{"compound": "C10H24AlN3", "space_group": "P-1", "method": "r2SCAN+rVV10 shifted to the HSE06 gap", "refractive index at long wavelengths": 1.62, "electronic permittivity": 2.63, "refractive index at 589 nm": 1.64, "birefringence at long wavelengths": 0.012, "birefringence at 589 nm": 0.012, "Abbe number": 56}
{"compound": "cupric nitrate", "space_group": "P-1", "method": "r2SCAN+rVV10 shifted to the HSE06 gap", "refractive index at long wavelengths": 1.84, "electronic permittivity": 3.37, "refractive index at 589 nm": 1.88, "birefringence at long wavelengths": 0.493, "birefringence at 589 nm": 0.540, "Abbe number": 22, "measured": "Cu(NO3)2 (phase not stated): refractive index 1.709 (at 589 nm, least principal value)"}
{"compound": "GeP7", "space_group": "P21/c", "method": "r2SCAN shifted to the HSE06 gap", "refractive index at long wavelengths": 3.39, "electronic permittivity": 11.5, "refractive index at 589 nm": 4.10, "birefringence at long wavelengths": 0.095, "birefringence at 589 nm": 0.295, "onset of direct absorption at 1 per μm [eV]": 1.67}
{"compound": "K3BiS3", "space_group": "P213", "method": "r2SCAN+rVV10 shifted to the HSE06 gap", "refractive index at long wavelengths": 2.12, "electronic permittivity": 4.49, "refractive index at 589 nm": 2.25, "Abbe number": 10, "onset of direct absorption at 1 per μm [eV]": 3.42, "theoretical onset above band gap [eV]": 0.00}
{"compound": "Y6CrSi2S14", "space_group": "P1", "method": "r2SCAN shifted to the HSE06 gap", "refractive index at long wavelengths": 2.50, "electronic permittivity": 6.24, "refractive index at 589 nm": 2.66, "birefringence at long wavelengths": 0.045, "birefringence at 589 nm": 0.142, "onset of direct absorption at 1 per μm [eV]": 1.77}
{"compound": "rhabdophane-type lanthanum orthophosphate", "method": "r2SCAN shifted to the HSE06 gap", "refractive index at long wavelengths": 1.64, "electronic permittivity": 2.68, "refractive index at 589 nm": 1.65, "birefringence at long wavelengths": 0.047, "birefringence at 589 nm": 0.049, "Abbe number": 64, "measured": "LaPO4 (monazite, P21/c): refractive index 1.84 (at 589 nm, greatest principal value)"}
{"compound": "Rb6MoP4", "space_group": "P63mc", "method": "r2SCAN+rVV10 shifted to the HSE06 gap", "refractive index at long wavelengths": 2.47, "electronic permittivity": 6.09, "refractive index at 589 nm": 3.56, "birefringence at long wavelengths": 0.053, "birefringence at 589 nm": 0.340, "onset of direct absorption at 1 per μm [eV]": 1.53}
{"compound": "MgNi2AsO6", "space_group": "P1", "method": "r2SCAN+U shifted to the HSE06 gap", "refractive index at long wavelengths": 2.25, "electronic permittivity": 5.04, "refractive index at 589 nm": 2.63, "birefringence at long wavelengths": 0.413, "birefringence at 589 nm": 0.880, "onset of direct absorption at 1 per μm [eV]": 2.24}
{"compound": "YCuOS", "space_group": "Pmmn", "method": "r2SCAN shifted to the HSE06 gap", "refractive index at long wavelengths": 2.33, "electronic permittivity": 5.42, "refractive index at 589 nm": 2.46, "birefringence at long wavelengths": 0.068, "birefringence at 589 nm": 0.057, "onset of direct absorption at 1 per μm [eV]": 2.60}
{"compound": "Cs4La3NpS8", "space_group": "R-3m", "method": "r2SCAN+rVV10 shifted to the HSE06 gap", "refractive index at long wavelengths": 2.16, "electronic permittivity": 4.67, "refractive index at 589 nm": 2.35, "birefringence at long wavelengths": 0.132, "birefringence at 589 nm": 0.278, "onset of direct absorption at 1 per μm [eV]": 2.00}
{"compound": "Li2PoO3", "space_group": "Cmme", "method": "r2SCAN+rVV10 shifted to the HSE06 gap", "refractive index at long wavelengths": 1.89, "electronic permittivity": 3.59, "refractive index at 589 nm": 1.95, "birefringence at long wavelengths": 0.263, "birefringence at 589 nm": 0.304, "Abbe number": 23}
{"compound": "C15H16N2O4S", "space_group": "P-1", "method": "r2SCAN+rVV10 shifted to the HSE06 gap", "refractive index at long wavelengths": 1.72, "electronic permittivity": 2.97, "refractive index at 589 nm": 1.76, "birefringence at long wavelengths": 0.085, "birefringence at 589 nm": 0.092, "Abbe number": 26}
{"compound": "K3SrMg2Cl9", "space_group": "P-3m1", "method": "r2SCAN+rVV10 shifted to the HSE06 gap", "refractive index at long wavelengths": 1.62, "electronic permittivity": 2.63, "refractive index at 589 nm": 1.64, "birefringence at long wavelengths": 0.010, "birefringence at 589 nm": 0.011, "Abbe number": 49}
{"compound": "Cs2YPuSe4", "space_group": "P2/m", "method": "r2SCAN+rVV10 shifted to the HSE06 gap", "refractive index at long wavelengths": 2.26, "electronic permittivity": 5.12, "refractive index at 589 nm": 2.48, "birefringence at long wavelengths": 0.137, "birefringence at 589 nm": 0.273, "onset of direct absorption at 1 per μm [eV]": 2.10}
{"compound": "Ag2HgGeTe3Se", "space_group": "Cm", "method": "r2SCAN+rVV10 shifted to the HSE06 gap", "refractive index at long wavelengths": 3.51, "electronic permittivity": 12.3, "refractive index at 589 nm": 3.29, "birefringence at long wavelengths": 0.452, "birefringence at 589 nm": 0.488, "onset of direct absorption at 1 per μm [eV]": 0.57}
{"compound": "Cs2PbCd2Te4", "space_group": "C2/m", "method": "r2SCAN+rVV10 shifted to the HSE06 gap", "refractive index at long wavelengths": 2.66, "electronic permittivity": 7.06, "refractive index at 589 nm": 3.01, "birefringence at long wavelengths": 0.099, "birefringence at 589 nm": 0.178, "onset of direct absorption at 1 per μm [eV]": 2.42}
{"compound": "Rb3Ca2CdF9", "space_group": "P-3m1", "method": "r2SCAN shifted to the HSE06 gap", "refractive index at long wavelengths": 1.45, "electronic permittivity": 2.11, "refractive index at 589 nm": 1.46, "birefringence at long wavelengths": 0.000, "birefringence at 589 nm": 0.000, "Abbe number": 94}
{"compound": "CaMg2F6", "space_group": "C2/m", "method": "r2SCAN shifted to the HSE06 gap", "refractive index at long wavelengths": 1.37, "electronic permittivity": 1.89, "refractive index at 589 nm": 1.38, "birefringence at long wavelengths": 0.012, "birefringence at 589 nm": 0.012, "Abbe number": 110, "measured": "CaMg2F6 (phase not stated): refractive index 1.405 (at 589 nm, least principal value)"}
{"compound": "K2PdP2S6", "space_group": "Pnma", "method": "r2SCAN+rVV10 shifted to the HSE06 gap", "refractive index at long wavelengths": 2.26, "electronic permittivity": 5.11, "refractive index at 589 nm": 2.43, "birefringence at long wavelengths": 0.206, "birefringence at 589 nm": 0.292, "onset of direct absorption at 1 per μm [eV]": 2.70}
{"compound": "C20H13Cl2N3", "space_group": "P-1", "method": "r2SCAN+rVV10 shifted to the HSE06 gap", "refractive index at long wavelengths": 1.87, "electronic permittivity": 3.48, "refractive index at 589 nm": 1.93, "birefringence at long wavelengths": 0.422, "birefringence at 589 nm": 0.490, "Abbe number": 17}
{"compound": "K2InMoF6", "space_group": "Pmmn", "method": "r2SCAN+U shifted to the HSE06 gap", "refractive index at long wavelengths": 1.61, "electronic permittivity": 2.59, "refractive index at 589 nm": 1.66, "birefringence at long wavelengths": 0.056, "birefringence at 589 nm": 0.084, "Abbe number": 16}
{"compound": "YNb2O5N", "space_group": "P1", "method": "r2SCAN shifted to the HSE06 gap", "refractive index at long wavelengths": 2.32, "electronic permittivity": 5.39, "refractive index at 589 nm": 2.41, "birefringence at long wavelengths": 0.140, "birefringence at 589 nm": 0.161, "Abbe number": 20}
{"compound": "K2ErSbTe4", "space_group": "P2/m", "method": "r2SCAN+rVV10 shifted to the HSE06 gap", "refractive index at long wavelengths": 3.01, "electronic permittivity": 9.05, "refractive index at 589 nm": 3.97, "birefringence at long wavelengths": 0.407, "birefringence at 589 nm": 1.200, "onset of direct absorption at 1 per μm [eV]": 1.92}
{"compound": "RbSrSbS4", "space_group": "P21/m", "method": "r2SCAN+rVV10 shifted to the HSE06 gap", "refractive index at long wavelengths": 2.09, "electronic permittivity": 4.35, "refractive index at 589 nm": 2.18, "birefringence at long wavelengths": 0.054, "birefringence at 589 nm": 0.067, "Abbe number": 15}
{"compound": "NaYVO4F", "space_group": "C2/m", "method": "r2SCAN shifted to the HSE06 gap", "refractive index at long wavelengths": 1.87, "electronic permittivity": 3.50, "refractive index at 589 nm": 1.91, "birefringence at long wavelengths": 0.048, "birefringence at 589 nm": 0.052, "Abbe number": 31}
{"compound": "Fe8O9", "space_group": "P-1", "method": "r2SCAN+U shifted to the HSE06 gap", "refractive index at long wavelengths": 2.27, "electronic permittivity": 5.14, "refractive index at 589 nm": 2.59, "birefringence at long wavelengths": 0.102, "birefringence at 589 nm": 0.583, "onset of direct absorption at 1 per μm [eV]": 1.93}
{"compound": "La2CoCrO6", "space_group": "P21/c", "method": "r2SCAN+U shifted to the HSE06 gap", "refractive index at long wavelengths": 2.29, "electronic permittivity": 5.23, "refractive index at 589 nm": 2.38, "birefringence at long wavelengths": 0.026, "birefringence at 589 nm": 0.030, "Abbe number": 17}
{"compound": "KCaBO3", "space_group": "C2/m", "method": "r2SCAN shifted to the HSE06 gap", "refractive index at long wavelengths": 1.62, "electronic permittivity": 2.63, "refractive index at 589 nm": 1.64, "birefringence at long wavelengths": 0.063, "birefringence at 589 nm": 0.067, "Abbe number": 50}
{"compound": "FrAuPo2", "space_group": "P4/mbm", "method": "r2SCAN shifted to the HSE06 gap+SOC", "refractive index at long wavelengths": 3.43, "electronic permittivity": 11.8, "refractive index at 589 nm": 2.78, "birefringence at long wavelengths": 1.491, "birefringence at 589 nm": 0.013, "onset of direct absorption at 1 per μm [eV]": 1.02}
{"compound": "Rb5TlI6", "space_group": "C2/m", "method": "r2SCAN+rVV10 shifted to the HSE06 gap", "refractive index at long wavelengths": 1.80, "electronic permittivity": 3.23, "refractive index at 589 nm": 1.85, "birefringence at long wavelengths": 0.001, "birefringence at 589 nm": 0.001, "Abbe number": 21}
{"compound": "Ba3Ge2P4", "space_group": "C2/c", "method": "r2SCAN+rVV10 shifted to the HSE06 gap", "refractive index at long wavelengths": 2.96, "electronic permittivity": 8.74, "refractive index at 589 nm": 3.55, "birefringence at long wavelengths": 0.138, "birefringence at 589 nm": 0.293, "onset of direct absorption at 1 per μm [eV]": 1.53}
{"compound": "KCuS", "space_group": "Pnma", "method": "r2SCAN+rVV10 shifted to the HSE06 gap", "refractive index at long wavelengths": 1.94, "electronic permittivity": 3.78, "refractive index at 589 nm": 2.07, "birefringence at long wavelengths": 0.329, "birefringence at 589 nm": 0.490, "Abbe number": 8.3}